[DFT-r2SCAN] Y2SrSe4 (Pnma): density = 4.94 g/cm³, formation energy with respect to competing phases = -24 meV per atom, energy of cohesion = 5.15 eV/atom [expt.: density = 5 g/cm³ (CaFe2O4 type, X-ray density)]
[DFT-HSE06] Ga2CuAgTe2Se2 (C2): calculated smallest direct band-gap energy Eg,dir = 1.19 eV, calculated SOC-corrected band gap = 1.03 eV